With LDA, we obtain for the (1 1 0) surface of NbIrCuAl [#216] (4.3 Å thick layer) (remark: doubtful: it includes the strain energy of another functional's geometry) a γ_surf of 2.4 J m⁻². With r2SCAN, we obtain for the (0 1 0) surface of ordered Ge₀.₅Si₀.₅O₂ [#7] (7.1 Å thick layer) a γ_surf of 1.7 J m⁻².